Within DD-PBE0 on HSE06 geometries, a carbon-on-oxygen substitution next to a fluorine-on-oxygen substitution in m-HfO2 (charge +2, spin 1/2, on the O site with 3 Hf at a mean 2.08 Å and the O site with 3 Hf at a mean 2.08 Å, about C1 symmetry, nucleus: O with 4 Hf at 2.12 to 2.25 Å, 3.19 Å from the atom with the most spin) is found to have a ¹⁷O A_iso of -6.45 MHz, an anisotropic ¹⁷O hyperfine coupling constant b (A∥ = a + 2b) of -2.15 MHz, a ¹⁷O CQ of -0.87 MHz and a Voronoi spin population of the atom of 0.018 electrons.

Within PBEsol on HSE06 geometries, an arsenic-on-silicon substitution next to a phosphorus-on-silicon substitution in α-quartz SiO2 (charge +1, spin 1/2, about C1 symmetry, nucleus: O with 1 P at 1.52 Å and 1 As at 2.01 Å, 2.01 Å from the atom with the most spin) (remark: this charge is never the stable one) is found to have a ¹⁷O A_iso of -144 MHz, an anisotropic ¹⁷O hyperfine coupling constant b (A∥ = a + 2b) of -35.3 MHz, a ¹⁷O CQ of -5.67 MHz and a Voronoi spin population of the atom of 0.220 electrons.

A germanium-on-indium substitution next to fluorine in an interstitial position in bixbyite In2O3 (charge +1, spin 1/2, on the In site with 6 O at a mean 2.18 Å, about C1 symmetry, nucleus: O with 1 Ge at 2.00 Å and 3 In at 2.21 to 2.28 Å, 2.38 Å from the atom with the most spin) was studied in DD-PBE0 on HSE06 geometries (remark: a lower, rearranged state exists), where its ¹⁷O A_iso equals -26.5 MHz, its anisotropic ¹⁷O hyperfine coupling constant b (A∥ = a + 2b) equals -23.6 MHz, its ¹⁷O CQ equals -2.91 MHz and its Voronoi spin population of the atom equals 0.135 electrons.

Within DD-PBE0 on HSE06 geometries, a phosphorus-on-aluminum substitution in alpha-Al2O3 (charge -3, spin 1/2, about C1 symmetry, nucleus: O with 3 Al at 1.77 to 1.83 Å, 2.38 Å from the atom with the most spin) (remark: this charge is never the stable one) is found to have a ¹⁷O A_iso of -80.2 MHz, an anisotropic ¹⁷O hyperfine coupling constant b (A∥ = a + 2b) of -12.5 MHz, a ¹⁷O CQ of 3.60 MHz and a Voronoi spin population of the atom of 0.081 electrons.

Within DD-PBE0 on HSE06 geometries, a carbon-on-oxygen substitution in monoclinic ZrO2 (charge +1, spin 1/2, on the O site with 3 Zr at a mean 2.09 Å, about C1 symmetry, nucleus: O with 4 Zr at 2.12 to 2.30 Å, 2.6 Å from the atom with the most spin) (remark: this charge is never the stable one) is found to have a ¹⁷O A_iso of -8.85 MHz, an anisotropic ¹⁷O hyperfine coupling constant b (A∥ = a + 2b) of -3.14 MHz and a Voronoi spin population of the atom of 0.024 electrons.

Rh on Ga's site in InGaZnO4 (P2/m) (Ga and Zn ordered in rows, charge +1, spin 1/2, about Cs symmetry, nucleus: O with 1 Rh at 1.86 Å and 2 Zn at 2.06 Å, 1.86 Å from the atom with the most spin) was studied in HSE06 hybrid DFT, where its ¹⁷O A_iso equals -10.9 MHz, its anisotropic ¹⁷O hyperfine coupling constant b (A∥ = a + 2b) equals -21.4 MHz, its ¹⁷O CQ equals -9.27 MHz, its asymmetry parameter of the electric-field-gradient (EFG) tensor equals 0.64, its Voronoi spin population of the atom equals 0.106 electrons and its s-projected spin magnetization within the atom's PAW sphere equals 0.002 electrons.

Within r2SCAN on HSE06 geometries, B on Ge's site in alpha-quartz GeO2 (P3121) (charge 0, spin 1/2, about C1 symmetry, nucleus: O with 2 Ge at 1.74 to 1.75 Å, 2.89 Å from the atom with the most spin) (remark: in a test radical the isotropic part was over 25% off the all-electron value) is found to have a ¹⁷O A_iso of -9.33 MHz and an anisotropic ¹⁷O hyperfine coupling constant b (A∥ = a + 2b) of -3.27 MHz.

Within DD-PBE0 on HSE06 geometries, a ruthenium-on-zinc substitution in wurtzite ZnO (P63mc) (charge +3, spin 1/2, about Cs symmetry, nucleus: O with 4 Zn at 1.93 to 1.99 Å, 3.95 Å from the atom with the most spin, mean of 2 alike) is found to have a ¹⁷O A_iso of -2.90 MHz, an anisotropic ¹⁷O hyperfine coupling constant b (A∥ = a + 2b) of -1.29 MHz, a ¹⁷O CQ of 0.40 MHz and a Voronoi spin population of the atom of 0.006 electrons.